Computed values

the reaction CH3C(C)C(CH3)CO* → CH2C(C)C(CH3)CO* + H* on Ru(10-15) was studied in RPBE//rev-vdW-DF2 (remark: not checked against measurements), where its reaction energy (each species adsorbed separately) equals -0.44 eV. Within RPBE//rev-vdW-DF2, the reaction MoH(Cp)* → Mo(Cp)* + H* on Mo(111) (remark: this method puts whole depositions too far uphill) is found to have a reaction energy (each species adsorbed separately) of -0.19 eV.